{"compound": "wet chemical oxidation of the Si-Si bond of SiH2F-SiH3 (Si cluster model) with aqueous H2SO5", "system": "3 more explicit waters, c(etchant) = 1 mol/L, etchant preassembled, oxidation in multiple steps", "method": "ωB97M-V/C-PCM//B3LYP-D4", "remark": "this method missed its lab check", "Gibbs energy barrier at 25 °C (largest rise from the reactants or any minimum reached first) [kJ/mol]": 103.6, "log10 of the Eyring rate per bond in s⁻¹ (25 °C, 1 mol/L of preassociated etchant)": -5.4}